[HSE06] near-interface N_Si in the SiO2/Si(001) system, depth 1.5 Å in Si (interface 2), 2 O + 2 Si coordination (remark: one site in one model; one charge is only metastable; a nearby site is lower; a lower state of another sort isn't counted; includes a wider rearrangement of the stack; its rebonding leaves an atom further out short of a bond; this method missed its lab check): thermodynamic transition level ε(-1/-3) relative to the valence band maximum of amorphous SiO2 = 6.62 eV, trap depth below the conduction band of amorphous SiO2, -1/-3 transition = 0.86 eV
[HSE06] a C vacancy near the interface of nitrided SiO2 on the polar faces of 4H-SiC, 5.8 Å into the 4H-SiC from interface 2, the C face, (000-1), of 4H-SiC against nitrided SiO2, at a site bonded to 4 Si (remark: one site in one model; a metastable level; this method missed its lab check): thermodynamic transition level ε(-1/-2) relative to the valence band maximum of amorphous SiO2 = 5.09 eV, trap depth below the conduction band of amorphous SiO2, -1/-2 transition = 2.38 eV